Computed values

Compound & Space group & System & Method & Remark & Result \\
\hline
gaseous Ti(NH2)(NMe2) & - & name: amido(dimethylamido)titanium & G0W0@ωB97X-D3(BJ)//ωB97X-D3(BJ) & not checked against measurements; a structure keeps a stray imaginary mode & binding energy of occupied level 13, counted from the highest, with levels of like energy grouped 19.8 eV; binding energy of occupied level 14, counted from the highest, with levels of like energy grouped 22.9 eV; binding energy of occupied level 15, counted from the highest, with levels of like energy grouped 25.0 eV; binding energy of occupied level 16, counted from the highest, with levels of like energy grouped 27.1 eV \\
Ru2Al3 & I4/mmm & P trapped at a vacancy of Ru, P next to 4 Ru and 5 Al, one Al atom moved from its own site to a site of Ru, including the vacancy's formation, P taken from PH3 with release of H2, removed Ru referred to the pure element & RPBE on rescaled r2SCAN geometries & not checked against measurements & solution energy without ZPE correction 0.92 eV; impurity solution energy after r2SCAN zero-point correction 0.75 eV \\
wurtzite AlN co-doped with Sr (12.5% of cation sites) and Ge (12.5% of cation sites) & - & fully relaxed, one Al36Sr6Ge6N48 SQS, lowest unconstrained polarization switching pathway found for 48 f.u. & HSE06 on r2SCAN+rVV10 geometries & - & calculated bandgap (at the transition state) 2.4 eV \\
plasma-free ALD of Rh on Rh(211) with (ethylcyclopentadienyl)(1,3-cyclohexadiene)Rh(I) dosed first and O3 second & - & doses: 10 Pa for 2 s then 100 Pa for 10 s, with 5 s purges, chd: 1,3-cyclohexadiene & a mean-field microkinetic model on r2SCAN+rVV10//rev-vdW-DF2 (worse than guessing on published processes) & this model missed its lab check; every site acts as a step edge in the model; the precursor already loosens a ligand as it lands; the model has no sink for the precursor's carbon, so any that stays limits growth; crowding rests on a rough rule; saturation is unsure, as dense layers rebuild the surface; the slab's lower magnetic state isn't used; no growth of Rh, with solid RhO2 favoured; that may be false, as this functional puts deposition too far uphill & net areal density of Rh atoms added per cycle at 100 °C 0.00 atoms/nm² \\
hydroxylated monoclinic HfO2(-111), with 2.3 terminal OH and 2.3 bridging OH per nm² & - & band of the bend of CH bonded to two C and Ru (the 4th highest in wavenumber of 4 such; 6 modes per cell) at the reacting site after the step O-H* + Ru(EtCp)(dmpd) → O-Ru(EtCp)* + Hdmpd (dmpd = 2,4-dimethylpentadienyl), 1.3 nm² cell & r2SCAN+rVV10 & not checked against measurements; the product may have lower forms & IR intensity per cell with the field normal to the surface 19 km/mol \\
amorphous multicomponent oxide with In, Ga and Zn cations in a mole ratio of 4:1:1 & - & O atom (bonded to 4 In at 2.17 to 2.34 Å), quenched, defect-free, sample ID 6 & HSE06 on r2SCAN geometries & such values missed their lab check; a learned potential made the glass & ¹⁷O QCC (C_Q) -2.95 MHz \\
baddeleyite (zirconium oxide) & - & pair made of Nb replacing Zr and H in an interstitial position, charge -1, spin 1/2, about C1 symmetry, nucleus: Zr with 7 O at 2.07 to 2.27 Å, 3.53 Å from the atom with the most spin & HSE & - & net unpaired spin inside the atomic Voronoi polyhedron 0.004 electrons; atomic s spin population ρs (PAW sphere) 0.001 electrons; Nd↑ − Nd↓ in the atom's PAW sphere 0.003 electrons \\
gaseous SiF2 & - & name: silicon difluoride & binary-encounter-Bethe (BEB) theory on G0W0 levels//ωB97X-D3(BJ) & not checked against measurements & total ionisation cross section σ_ion for 12 eV electrons 0.0859 Å²; total ionisation cross section σ_ion for 15 eV electrons 0.400 Å²; total ionisation cross section σ_ion for 20 eV electrons 1.22 Å²; total ionisation cross section σ_ion for 30 eV electrons 2.82 Å²; total ionisation cross section σ_ion for 50 eV electrons 4.35 Å²; total ionisation cross section σ_ion for 70 eV electrons 4.89 Å² \\
gaseous MnCp(CO)2(N2) & - & name: dicarbonyl(cyclopentadienyl)(dinitrogen)manganese & binary-encounter-Bethe (BEB) theory on G0W0 levels//ωB97X-D3(BJ) & not checked against measurements & peak electron-impact TICS 24.9 Å²; electron energy E_max at peak ionization cross section 86 eV \\
bare AlN(10-10) & - & reaction Ga(CH3)3(g) → Ga(CH3)2* + CH3* (dissociative adsorption; Ga(CH3)2 goes to the N atom and CH3 to the Al atom) at two top atoms that face each other across a trough (bare Al and bare N), 1.23 nm² surface cell & rev-vdW-DF2//r2SCAN+rVV10 & r2SCAN+rVV10 missed its lab check on barriers; a higher saddle may lie on the way; the saddle covers only a later part of the step; the saddle may be that of another motion & Ea from the start of the path 0.05 eV; relative energy of the transition state (zero = separated reactants) -1.78 eV \\
amorphous In-Zn oxide (In:Zn = 1:2) & - & Zn atom (bonded to 5 O; 3.79 Å from the defect) at an O vacancy (charge +2; the missing O was bonded to 2 In and 2 Zn; nearest metals Zn at 2.1 Å, Zn at 2.3 Å, In at 2.4 Å, In at 2.4 Å and Zn at 2.8 Å) & LAK on r2SCAN geometries & such values missed their lab check; a learned potential made the glass; includes a lasting rearrangement of the glass & ⁶⁷Zn quadrupole coupling C_Q (eQV_zz/h) 18.2 MHz \\
aqueous F⁻-induced Si–Si bond cleavage in SiH3–SiH3, a cluster model for silicon & - & microsolvated by 6 extra waters, 1 mol/L etchant, associative route & LC-ωPBE-D3(BJ)/SMD//B3LYP-D4 & this method missed its lab check; in ωB97M-V/SMD it lies below a neighboring minimum, so is no barrier from that side & free energy of the H-transfer transition state TS4 relative to the isolated reactants at 25 °C 90.6 kJ/mol \\
Ta3N5 in non-crystalline form & - & reaction Ta-N + H2 → Ta-H + H-N of one molecule with one Ta-N bond, attack at Ta 6-fold coordinated by N, leaving N 3-fold coordinated by Ta at 94° and 172° to the reacting bond, one 2.2 Å bond chosen for low TS and product energies & rev-vdW-DF2 on r2SCAN+rVV10 geometries & not checked against measurements; a learned potential made the glass; the search is unsure in glasses with a metal & reactant complex energy with respect to the isolated molecule and the empty glass 0.57 eV \\
SiC & F-43m & in uniaxial strain normal to (110), lateral lattice held & r²SCAN & - & small-strain longitudinal modulus 537 GPa \\
slab model of the monoclinic Hf0.5Zr0.5O2 (-111) surface (P21/c, free-standing, 6 cation layers) & - & Hf and Zr in alternate planes, with 2 H2O taken up on each face, doped with 2 La for Hf and 1 O vacancy per 44 Å² cell, dopants in the outermost cation layer at the face with the higher vacuum level before doping & r2SCAN on r2SCAN+rVV10 geometries & not checked against measurements; includes a lasting rearrangement of the host; sensitive to the arrangement of H & doping-induced change in the work function difference between faces (initially higher vacuum-level face minus initially lower) -0.37 eV \\
the gas-phase abstraction Co(acac)2 + Cl → Co(CH3C(O)CHC(CH2)O)(acac) + HCl & - & acac: acetylacetonate & PBE0-D3(BJ)//ωB97X-D3(BJ) & the same calculation in ωB97M-V missed its lab check on transition metals' reaction enthalpies & heat of reaction ΔH at 298 K -45.5 kJ/mol \\
Mg single atom + V_Se(top) + V_Se(bottom), nearest pair, in free-standing 1T-HfSe2 monolayer & - & at the top of the penetration barrier & r2SCAN+rVV10 & - & magnitude of z relative to the sheet midplane 0.00 Å; Bader partial charge of magnesium 1.21 e; r_min(Mg–Hf) 2.77 Å; sheet deformation energy 0.48 eV \\
hexagonal lanthanum(III) oxide & P-3m1 & pair made of Al replacing La and Ge replacing La, charge 0, spin 1/2, about C1 symmetry, nucleus: O with 1 Ge at 1.83 Å, 1 Al at 1.86 Å and 2 La at 2.63 to 2.64 Å, 1.83 Å from the atom with the most spin & HSE & this charge is never the stable one & smallest-magnitude principal value of the ¹⁷O hyperfine tensor -47.7 MHz; ¹⁷O principal hyperfine coupling constant (middle by magnitude) -47.7 MHz; largest-magnitude principal value of the ¹⁷O hyperfine tensor -86.3 MHz; core contribution to the ¹⁷O Fermi contact term 9.60 MHz \\
InGaZnO4 (R3m) with Sb on 6.25% of the Ga sites (7.7×10²⁰ cm⁻³) & - & crystal with Ga and Zn in separate layers, periodic array of neutral dopants, at the undoped r2SCAN lattice, site symmetry 3m, no spin-orbit coupling & TASK on r2SCAN geometries & not checked against measurements; another form is close in energy, and other methods may prefer it & Ē(Sb p, CB) − E_VBM 5.32 eV; bottom of the Sb p level in the conduction band (above the valence band edge) 5.06 eV; top of the Sb p-like level in the CB relative to the VBM 5.49 eV; electron occupancy of the resonant Sb p level in the conduction band 0.0 %; share on Sb of the Sb p level in the conduction band 31 % \\
Si(100)-(2×1), with one F on each dimer atom & - & etch step F(g) → F (on its neighbour Si), with none of the surface's bonds parted (the first reaction of F• near the C-Si back bond of (*Si)2(*SiF)CF; C in place of the reacting Si atom), 1.18 nm² cell & r2SCAN+rVV10 & a structure isn't fully relaxed; its electronic state is in doubt & length of the newly formed Si-F bond in the product 1.64 Å \\
melt-quenched amorphous InGaZnO4 (quench rate 3 K/ps) & - & In atom (bonded to 5 O; 3.98 Å from the defect) at an O vacancy with one H 2.1 Å away (charge -1; as H on metal; the missing O was bonded to 2 In, 1 Ga and 1 Zn; the metals nearest to the vacant site are In at 1.3 Å, In at 2.1 Å, Ga at 2.3 Å, Zn at 2.7 Å and Ga at 3.4 Å) & HSE06 on r2SCAN geometries & such values missed their lab check, which had only other elements; a learned potential made the glass; metals trap two of the electrons, and in HSE06 such forms are almost never as stable as charge +1 & ¹¹⁵In C_Q 382 MHz \\
gas-phase conversion of Ta(CH3)2Cl2F to Ta(CH3)Cl2F2 via protonolysis by HF with release of CH4 & - & - & transition-state theory with Eckart tunneling on ωB97M-V//ωB97X-D3(BJ) & this method missed its lab check on rates & log₁₀ of the second-order rate constant (cm³ molecule⁻¹ s⁻¹) in the infinite-pressure limit at 100 °C -15.6; log₁₀ of the second-order rate constant (cm³ molecule⁻¹ s⁻¹) in the infinite-pressure limit at 200 °C -15.2; log₁₀ of the second-order rate constant (cm³ molecule⁻¹ s⁻¹) in the infinite-pressure limit at 300 °C -14.8; log₁₀ of the second-order rate constant (cm³ molecule⁻¹ s⁻¹) in the infinite-pressure limit at 400 °C -14.6 \\
β-Si3N4(0001) with 6.0 NH2 and 6.0 NH per nm² & - & band of the rock of NH2 bonded to Hf and Si (mixed with the twist of NH2 bonded to Hf and Si; one mode per cell) at the reacting site after the step N-H* + HfI4 → N-HfI3* + HI, 1.5 nm² cell & r2SCAN+rVV10 & such values missed their lab check in r2SCAN+rVV10; the product may have lower forms; less sure, as it couples to atoms that were held & harm. freq. 702 cm^-1 \\
regular Si atom (as a self-trapping site) near the interface of SiO2 on Si3N4 & - & z = 5.4 Å into a-Si3N4 (z = 0 at interface 1), bonding neighbors: 4 N & TASK & one site in one model; the carrier is trapped on other atoms nearby; the same calculation in HSE06 missed its lab check & 0/-1 CTL referenced to the VBM of amorphous Si3N4 2.86 eV \\
alpha-aluminium oxide & R-3c & Ta in an interstitial position, charge +1, spin 1, about S6 symmetry, nucleus: O with 4 Al at 1.82 to 1.98 Å, 4.48 Å from the atom with the most spin, mean of 6 alike & r2SCAN on HSE06 geometries & - & e²qQ/h for ¹⁷O 2.09 MHz; net unpaired spin inside the atomic Voronoi polyhedron 0.001 electrons \\
amorphous multicomponent oxide with In, Ga and Zn cations in a mole ratio of 3:1:2 & - & Zn atom (bonded to 4 O; 3.31 Å from the defect) at an O vacancy with one H 4.4 Å away (charge -1; as H on metal; the missing O was bonded to 3 In; the metals nearest to the vacant site are In at 1.5 Å, In at 2.2 Å, Ga at 2.5 Å, In at 2.7 Å and In at 3.5 Å) & r²SCAN & not checked against measurements; a learned potential made the glass; it may ionize in a larger cell; metals trap two of the electrons, and in HSE06 such forms are almost never as stable as charge +1; includes a lasting rearrangement of the glass; without the cell's charged background, about 0.2 eV higher per unit of positive charge; with the core hole its sign may differ & initial-state Zn 1s core-level shift (CLS) from the mean Zn binding energy in the defect-free film 0.21 eV; initial-state Zn 1s core-level shift (CLS) from the same atom's binding energy in the pristine structure 0.00 eV \\
GaF3(01-12) (6-fold coordinated site) & - & reaction Ga* + 3 F* + Ga(NMe2)3(g) → Ga vacancy + GaF2(NMe2)(g) + GaF(NMe2)2(g) at a top Ga atom (originally bonded to 6 F), 2.01 nm² surface cell & RPBE//r2SCAN+rVV10 & r2SCAN+rVV10 missed its lab check on which materials etch & net reaction energy per atom removed 1.47 eV \\
rutile TiO2 & P42/mnm & Hg on Ti's site, net spin 0 μB at charge +2 and 1 μB at charge +1 & DD-r2SCAN & one charge is never the lowest (negative U); depends on the cell's size & offset ΔQ of the potential energy curve minima for charge states +2 and +1 1.76 amu^½ Å; maximum atomic displacement between charge states +2 and +1 0.13 Å \\
reaction AlH(MeCp)* → AlH* + (MeCp)* on Al-terminated D023-ZrAl3(110) & - & - & harmonic transition-state theory on optB88-vdW//rev-vdW-DF2 & the same calculation in rev-vdW-DF2 missed its lab check on barriers & lg(k_fwd/s⁻¹) at 200 °C 7.4; lg(k_fwd/s⁻¹) at 300 °C 8.4; lg(k_fwd/s⁻¹) at 400 °C 9.1; log10 of the site-normalized backward rate constant in s⁻¹ at unit coverages, 300 °C 9.6 \\
1T-SnS2 monolayer, free-standing, with one top-side S point vacancy and one Re atom & - & - & rev-vdW-DF2 on r2SCAN+rVV10 geometries & the same calculation in r2SCAN+rVV10 missed its lab check; a lower state that displaces an atom of the sheet isn't counted & binding energy at the most stable site, relative to the free atom (positive = bound) 6.15 eV; most favorable site energy, adatom on the perfect sheet as reference -0.62 eV \\
the reaction Al(CH3)3* → Al(CH3)2* + CH3* on Al/Rh-terminated RhAl(110) precovered with 11.9 F per nm² & - & 1.01 nm² cell & optB88-vdW//rev-vdW-DF2 & the same calculation in rev-vdW-DF2 missed its lab check on clean surfaces' barriers; the surface itself rearranges; the layer rearranges into a lower form than its reference; an adsorbed state may be short-lived; it may split as it lands; the layer has a lower arrangement that the search missed; the saddle has no imaginary mode on a rigid slab; counts from the reactant's rearranged layer; may include a further rebuilding of the surface; the top lies below the separated reactants or products & forward barrier Ea,fwd, referenced to the adsorbed reactant -0.02 eV \\
F⁻ attack on a Ti(OH)3-OTi(OH)3 cluster representing TiO2 with Ti–O bond rupture in aqueous medium & - & plus 3 explicit H2O, etchant conc. 1 M, route beginning with attachment of the incoming group to the metal & r2SCAN-D4/SMD//B3LYP-D4 & this method missed its lab check; the change with temperature is unreliable; the metal has fewer neighbors than in many solids, so may react far more easily than its film; the metal may hold too few waters; ωB97M-V's barriers on metals are below measured ones; forms with a further bridge, which can be much lower, were left out & log10(k_Eyring/s⁻¹) per bond at 80 °C with 1 mol/L etchant 5.6 \\